Simulation summary

Formula & Symmetry & observed & Method & Remark & Result \\
\hline
GaTeBr & Pnnm & - & HSE & - & calculated E$_g$ (direct) 2.93 eV \\
Ce$_3$Cu$_3$Sb$_4$ & I$\bar{4}$3d & - & r²SCAN+rVV10 & the magnetic order is undecided & max. atomic moment 0.98 Bohr magnetons; magnetization 0.15 T; energy gain of the FM state over the most stable alternative spin configuration 0.0 meV per magnetic atom \\
CdFeSc$_4$O$_8$ & F$\bar{4}$3m & - & r²SCAN+U & - & total magnetic moment per atom 0.0 Bohr magnetons per atom \\
TlBiS$_2$ & C2/c & - & r²SCAN+rVV10 & - & crystal density 7.23 g/cm³; E$_{coh}$ per atom 3.19 eV/atom \\
Na3BiO4 & C2/c & - & GGA-PBE & - & energy above the lowest-energy combination of other phases 9 meV atom⁻¹; E$_{coh}$ per atom 3.64 eV/atom \\
BiIrSe & Pmn2$_1$ & - & HSE & - & calculated E$_{gap}$ 0.2 eV \\
TiV4Al2C3 & R-3m & - & r²SCAN & - & calculated E$_{gap}$ 0.0 eV \\
Fe$_5$B$_2$ & C2/c & - & GGA-PBE & - & max. atomic moment 2.19 Bohr magnetons; magnetization 1.69 T; magnitude of the spin polarization at the Fermi level 30 %; energy gain of the FM state over the most stable alternative spin configuration 102 meV per magnetic atom \\
CrB$_2$O$_3$F$_2$ & Cmc2$_1$ & - & HSE & - & calculated E$_{gap}$ 4.3 eV \\
RbSbTe$_2$ & C2/c & - & r²SCAN+rVV10 & the crystal is unstable & −ΔE$_{rxn}$ for O$_2$ uptake 4.90 eV per molecule \\
TiNiAl & P6$_3$/mmc & - & r²SCAN & the magnetic order is undecided & total magnetic moment per atom 0.0 Bohr magnetons per atom \\
CaOsB & P63/mmc & - & r²SCAN & - & elastic shear modulus 46 GPa; Young modulus 122 GPa \\
MgIn$_3$ & Pm$\bar{3}$m & - & GGA-PBE & - & bulk elastic modulus 38 GPa \\
ordered Mg$_{0.8}$Cd$_{0.2}$S & I4/mmm & - & HSEsol & - & calculated E$_{gap}$ 2.2 eV \\
Ni$_3$Bi$_2$Se$_2$ & R$\bar{3}$c & - & r²SCAN & - & calculated E$_{gap}$ 0.0 eV \\
Cr$_3$FeB$_2$ & F222 & - & r²SCAN & - & cell volume per atom 9 Å^3/atom \\
Zr$_2$TiAg$_2$ & I4/mmm & - & r²SCAN & - & total magnetic moment per atom 0.0 Bohr magnetons per atom \\
ThRe2Si2 (thorium rhenium silicide) & I4/mmm & - & r²SCAN & - & cell volume per atom 18 Å^3/atom \\
Se3Br2 & C2/m & - & rev-vdW-DF2 & - & cell volume per atom 33 Å^3/atom \\
CaFe$_4$As$_2$ & P4$_2$/mnm & - & r²SCAN & - & crystal density 6.28 g/cm³; energy above the lowest-energy combination of other phases 85 meV atom⁻¹; E$_{coh}$ per atom 4.12 eV/atom; electronic density of states at the Fermi level N(E$_F$) 0.37 per eV per atom \\
Li2SiN2 & P-3m1 & - & HSE & - & total magnetic moment per atom 0.0 Bohr magnetons per atom \\
rock-salt CoO & - & ordered moment = 3.8 μB (for Co, bulk) & r²SCAN+rVV10 & - & max. atomic moment 2.50 Bohr magnetons; magnetization 0.00 T \\
cubic RbPbBr$_3$ & Pm$\bar{3}$m & - & HSEsol & - & calculated E$_g$ (direct) 2.02 eV; calculated band gap with SOC 0.70 eV; crystal density 4.37 g/cm³; energy above the lowest-energy combination of other phases 56 meV atom⁻¹ \\
Pt$_2$CuAl & P4/mmm & - & r²SCAN & - & crystal density 14.51 g/cm³; E$_{coh}$ per atom 5.46 eV/atom; electronic density of states at the Fermi level N(E$_F$) 0.18 per eV per atom \\
SrTa$_2$O$_6$ & P4/mmm & - & r²SCAN, from the elastic constants & - & longitudinal sound velocity v$_l$ (polycrystalline average) 6.92 km s⁻¹; polycrystalline transverse sound velocity 3.71 km s⁻¹; Debye temperature θ$_D$ calculated from elastic constants 505 K \\
CdSiAs$_2$ & P$\bar{4}$m2 & - & r²SCAN+rVV10 & - & total magnetic moment per atom 0.0 Bohr magnetons per atom \\
Na$_4$AgBr$_5$ & I4/mmm & - & HSE & - & calculated E$_{gap}$ 3.2 eV \\
Hg3TiS2Cl6 & P-3m1 & - & r²SCAN+rVV10 & - & cell volume per atom 26 Å^3/atom \\
Bi$_2$HgSe$_4$ & Cmc2$_1$ & - & r²SCAN+rVV10 & - & crystal density 7.78 g/cm³; energy above the lowest-energy combination of other phases -4 meV atom⁻¹; E$_{coh}$ per atom 2.77 eV/atom \\
Nd$_2$(O$_2$)$_3$ & P6/m & - & r²SCAN & - & crystal density 4.98 g/cm³; energy above the lowest-energy combination of other phases 331 meV atom⁻¹ \\
BaHg(CO$_3$)$_2$ & P2$_1$/c & - & r²SCAN & - & minimum direct band gap in r2SCAN (starting point of the model) 3.66 eV \\
Si$_3$O$_4$F$_4$ & I$\bar{4}$2d & - & DD-r²SCANH & - & DD-r2SCANH minimum direct gap minus fundamental gap 0.00 eV \\